Crystal, Space group, Case, Functional, Remark, Result
ScTaN₂O, Cmmm, -, MACE-MPA-0+D3(BJ) (machine-learned potential), -, volume 16 Å3/atom
ordered GaSe₀.₅S₀.₅, Cm, "sheet, 1 layer thick", PBE+D3(BJ), doubtful, hole effective mass (harmonic mean over directions) 2.857 mₑ